* NZr in No. 225, vacancy-mediated migration of iron, at a Zr lattice site with a paired Zr vacancy, rich limits bounded by the pure elements or by spontaneously forming vacancies, no competing compounds included: DFT (r2SCAN) (remark: this method missed its lab check; diffusion in real samples may be far faster) activation energy of diffusion with equilibrium vacancies (Zr-rich) 5.20 eV, activation energy of diffusion with equilibrium vacancies (N-rich) 2.98 eV
* aqueous oxidation of the Si-Si bond of SiF3-SiH2BH3⁻ (a cluster model of boron-doped silicon) by H2O2, multistep oxidation in 1 M etchant with 3 extra explicit solvent waters: PBE0-D3(BJ)/SMD//B3LYP-D4 (remark: this method missed its lab check) Gibbs energy barrier at 25 °C (largest rise from the reactants or any minimum reached first) 74.1 kJ/mol, log10 of the Eyring rate per bond in s⁻¹ (25 °C, 1 mol/L of etchant) -0.2
* a-InGaO (In:Ga = 1:1), O atom (bonded to 2 In and 2 Ga; 3.89 Å from the defect) at an O vacancy holding two H (charge +2; as one H on metal and a hydroxyl; the missing O was bonded to 2 In and 2 Ga; nearest metals Ga at 2.0 Å, In at 2.3 Å, Ga at 2.3 Å, In at 3.0 Å and In at 3.3 Å): DFT (r2SCAN) (remark: such values missed their lab check; a learned potential made the glass) quadrupole coupling C_Q of ¹⁷O -3.57 MHz, field-gradient asymmetry η 0.31
* gas-phase dissociation SbPhCl2 → SbPhCl + Cl: CCSD(T)//ωB97X-D3(BJ) (remark: not checked against measurements) bond dissociation energy at 0 K 3.36 eV
* Si4O5N2/Si(001) interface, O vacancy with added F (charge 0; spin moment 1 μB; 2.1 Å into the amorphous Si4O5N2 from the interface; nearest its centre are Si at 0.5 Å, O at 1.4 Å and O at 1.5 Å) in a stack: PBEsol on HSE06 geometries (remark: atoms' shifts narrowly missed their lab check; one small model of the interface) initial-state Si 2p binding-energy shift caused by the defect (one atom 0.5 Å from the defect's centre) 0.16 eV, initial-state O 1s binding-energy shift caused by the defect (one atom 1.4 Å from the defect's centre) 0.16 eV, initial-state O 1s binding-energy shift caused by the defect (one atom 1.5 Å from the defect's centre) 0.21 eV, initial-state N 1s binding-energy shift caused by the defect (one atom 2.0 Å from the defect's centre) -0.01 eV, initial-state Si 2p binding-energy shift caused by the defect (one atom 3.0 Å from the defect's centre) 0.07 eV, initial-state Si 2p binding-energy shift caused by the defect (one atom 3.1 Å from the defect's centre) 0.08 eV
* HfO2:Ca,Ta (3.12 and 6.25 cat%, respectively) in the monoclinic P21/c phase, no applied stress, one SQS realization with cell contents Hf29Ta2CaO64: DFT-LDA mean static permittivity (at fixed strain) 17.9, lowest principal static permittivity (at fixed strain) 14.5, middle principal static permittivity (at fixed strain) 18.6, highest principal static permittivity (at fixed strain) 20.6
* cubic Y2O3 in Ia-3, Sb on Y's site, on the Y site with 6 O neighbours at a mean 2.28 Å, net spin 0 μB at charge 0 and 1 μB at charge -1, in a metastable form at charge -1: hybrid DFT (HSE06) (remark: one charge is never the lowest (negative U)) transition level above valence band (0/-1) 4.85 eV, transition level below conduction band (0/-1) 0.81 eV
* a-In–Ga–Zn–O with cation ratio In:Ga:Zn = 2:1:3, O atom (bonded to 2 In and 2 Zn; 2.83 Å from the defect) at an O vacancy (charge +2; the missing O was bonded to 2 In and 1 Zn; nearest metals Zn at 2.3 Å, In at 2.3 Å, In at 2.8 Å, In at 3.1 Å and In at 3.2 Å): DFT (r2SCAN) (remark: such values missed their lab check; a learned potential made the glass) quadrupole coupling C_Q of ¹⁷O 4.06 MHz, field-gradient asymmetry η 0.61
* H2 adsorbed on Rh(100): rev-vdW-DF2 (remark: some starts fell apart, so it may be short-lived) zero-point energy change on adsorption 0.02 eV, net Bader charge on the adsorbate -0.02 e, work function change on adsorption (one adsorbate per 1.16 nm²) -0.07 eV, highest harmonic wavenumber of the adsorbate 4128 cm-1
* a-SiO2 with 4.1 F atoms/nm², etch step (*O)SiF3 + ClF3(g) → *OClF2 + SiF4(g) (ClF3 breaking the last Si-O back bond; once the site has reacted with 2 HF), scission of the 1.60 Å bond at the Si with starting bonds Si-F 1.56, 1.57, 1.57 Å and Si-O 1.60 Å, in-plane cell area 1.45 nm²: r²SCAN+rVV10 (remark: one patch of a glass that a learned potential made; one site of one small amorphous model; the surface is metastable, as it has a lower form; charges from the smooth valence density) Bader charge of the reacting O atom at the transition state -1.38 e, Bader charge of the reacting Si atom at the transition state 3.30 e, Bader charge of the reacting Cl atom at the transition state 1.29 e, Bader charge of the reacting F atom at the transition state -0.77 e
* H2O2 adsorbed on bare GaN(10-10), coverage 1.01 per nm², intact: ωB97M-V//r²SCAN+rVV10 (remark: not checked against measurements; at best metastable, as a reacted form is lower in r2SCAN+rVV10) adsorption energy (negative if bound) -1.35 eV
* β-N4Si3, substitutional technetium on the silicon site, charge 0, spin 1/2, about Cs symmetry, nucleus: Si with 4 N at 1.71 to 1.75 Å, 3.27 Å from the atom with the most spin, mean of 2 alike: r²SCAN on HSE06 geometries net spin on the atom (in its Voronoi cell) 0.007 electrons
* hexagonal La2O3, substitutional zinc on the lanthanum site, charge +1, spin 1, about Cs symmetry, nucleus: Zn with 4 O at 2.00 to 2.09 Å, part of the defect, 3.34 Å from the atom with the most spin: hybrid DFT (HSE06) (remark: a lower, rearranged state exists; the isotropic part lacks core polarization) isotropic ⁶⁷Zn hyperfine coupling a -2.23 MHz, axial ⁶⁷Zn hyperfine coupling b (A∥ = a + 2b) 0.04 MHz
* m-HfO2, substitutional technetium on the hafnium site, charge -1, spin 1, about C1 symmetry, nucleus: Hf with 7 O at 2.04 to 2.24 Å, 3.15 Å from the atom with the most spin: PBEsol on HSE06 geometries net spin on the atom (in its Voronoi cell) 0.003 electrons
* freestanding Hf0.5Zr0.5O2 membrane with (001) faces and 6 cation layers, derived from the polar oIII polymorph (Pca2_1), polar axis c, Hf and Zr in alternating planes, 1×2 cell, with 2 OH⁻ on the positive face and 2 H⁺ on the negative face, doped with 2 Dy for Hf and 1 O vacancy per 53 Å² cell, dopants in the middle layers: r²SCAN+rVV10 (remark: not checked against measurements; includes the doped film's leaving its phase; includes a move of the O vacancy to the surface) solution energy (taking up bixbyite Dy2O3 and giving off monoclinic HfO2) -0.215 eV per Dy
* a-In–Ga–Zn–O with cation ratio In:Ga:Zn = 4:1:1, O atom (bonded to 4 In at 2.08 to 2.21 Å), no defects, quench #7: DFT (r2SCAN) (remark: such values missed their lab check; a learned potential made the glass) quadrupole coupling C_Q of ¹⁷O -1.97 MHz, field-gradient asymmetry η 0.87
* NF3 adsorbed on bare Pd(111), coverage 0.95 per nm², intact: rev-vdW-DF2 (remark: at best metastable, as a reacted form is lower in r2SCAN+rVV10) shortest bond from adsorbate N to surface Pd 2.26 Å
* pristine anatase TiO2(101), surface Ti atom (bonded to 5 O, and to I of the adsorbate; 0.6 Å below the adsorbate-free surface's top heavy atom) beside reacted SiH2I2 (split into H2ISi (on O and Ti) and I (on Ti)), adsorbed at a surface density of 0.86 × 10¹⁴ per cm²: HSE06 ΔSCF on r²SCAN+rVV10 geometries (remark: its lab check passed, but had no case like this; other products may be lower; less sure for a transition metal in a compound) core-level Ti 2p3/2 binding-energy shift (relative to the substrate's own line) -0.28 eV
* Sr-Ge co-doped wurtzite AlN with 25% Sr and 25% Ge on the cation sites, cell and ions relaxed to zero stress, one Al24Sr12Ge12N48 SQS cell, single ferroelectric domain: DFT (PBEsol) (remark: not checked against measurements) piezoelectric constant e33 0.86 C/m², piezoelectric constant e31 -0.36 C/m², piezoelectric constant e15 -0.26 C/m², piezoelectric constant e31,f of a clamped film -0.67 C/m²
* alpha-Al2O3 in R-3c, Ca on Al's site next to Zr on Al's site, charge -1, spin 1/2, about C3 symmetry, nucleus: O with 4 Al at 1.83 to 1.99 Å, 4.36 Å from the atom with the most spin, mean of 3 alike: r²SCAN on HSE06 geometries (remark: in a test radical the isotropic part was over 25% off the all-electron value) isotropic ¹⁷O hyperfine coupling a -1.16 MHz, axial ¹⁷O hyperfine coupling b (A∥ = a + 2b) -0.22 MHz
* P substituting for Cu at the metastable form of the coincidence interface of Al-terminated θ-CuAl2(001) with Ta-terminated WC-type TaN(0001), A = 1.08 nm² per solute, coincidence lattice of 3:15 surface meshes, azimuthal rotation 15°, TaN strained by 0.1% and -3.7%: DFT (PBEsol) (remark: not checked against measurements; an idealized interface, with no sites tried inside the TaN; the clean interface may be only metastable) segregation energy from a substitutional site in bulk CuAl2 (negative if bound) (most stable site) -1.57 eV
* Zn4SeS3 in P-43m, interstitial Mo, an ordered alloy: DD-RSH-CAM (remark: a lower state may be missing; a charge may not be stable; this method missed its lab check) lowest stable charge -1 e
* Nd-doped m-ZrO2 (P21/c), 6.25 cat% Nd, with 1.56% compensating O vacancies, epitaxially strained to the (111) plane of the polar phase at +2% biaxial strain, in its own lowest-energy orientation, single Zr30Nd2O63 SQS: DFT (PBEsol) (remark: not checked against measurements; 4f levels left out) calculated band gap (counting any defect levels) 3.50 eV
* gaseous Pt(MeCp)HMe, name: hydrido(methyl)(methylcyclopentadienyl)platinum: ωB97M-V//ωB97X-D3(BJ) (remark: not checked against measurements) adiabatic ionization energy 6.90 eV